Computed values

Compound  Space group  System  Method  Remark  Atomic volume [Å³ per atom]
ordered Hf0.5Ti2.5C  Pm  -  GGA-PBEsol  -  14.8
ordered WGe0.75Si1.25  Cm  -  LAK  -  14.2
Co2Pt4AuCu  P4mm  +1.5% biaxial strain in the (110) plane  PET-OMat-S (machine-learned potential)  -  14.5
Cu4ZnAl  C2/m  -  HSE  -  12.7
GeC  P63/mmc  -  GFN1-xTB (tight binding)  doubtful: it relaxed to a cell whose proportions differ from the given one's by over 8%  19.2
Ba2HfTaO6  P4/mmm  -  MS-PBEl  -  14.2
LaHI2  P63/mmc  -  vdW-DF  -  32.7
Fr8HfZrTe8  Amm2  -  PET-MAD-S 1.6 (machine-learned potential)  -  53.1